First-principles data

Crystal & Space group & Case & Method & Remark & Formation energy per atom [eV per atom] \\
\hline
In4GaB2P7 & Imm2 & - & MACE-MPA-0 (machine-learned potential) & - & -0.05 \\
CaAs4 & No. 14 & - & PBEsol & - & -0.36 \\
CrGaBr2F & No. 123 & FM state & r2SCAN & doubtful: it includes the strain energy of another functional's geometry & -1.36 \\
Fr2PdF5 & No. 123 & - & PBEsol & - & -2.13 \\
PbSnZnSe3 & P21/m & - & SOGGA & - & -0.46 \\
TaTi3SiC2 & No. 63 & - & HSE06 & - & -0.90 \\
ordered Hf0.5Ti0.5Pd2 & No. 131 & - & r2SCAN & - & -0.75 \\
MgSnBr6 & P312 & - & PBEsol+D3(BJ) & - & -1.30 \\
Ti3MoC4 & No. 139 & - & r2SCAN & - & -0.84 \\
Nb3PtS6Se2 & No. 156 & - & MACE-MPA-0 (machine-learned potential) & doubtful: it includes the strain energy of another functional's geometry & -0.77 \\
bismuth chromite (BiCrO3) & No. 161 & - & HSE06 & not the ground state; doubtful: it includes the strain energy of another functional's geometry & -1.74 \\
K2MgCl2I2 & I4/mmm & - & HSE06 & - & -1.79 \\
Hf4GaGeC2 & P-6m2 & - & PBEsol & - & -0.85 \\
MnPtGa2 & No. 123 & - & MS-B86bl & not the ground state; doubtful: it includes the strain energy of another functional's geometry & -0.38 \\
ScHSSe & No. 36 & - & rev-vdW-DF2 & - & -1.19 \\
RbNaAg2Te2 & No. 164 & - & PET-MAD-S 1.6 (machine-learned potential) & - & -0.73 \\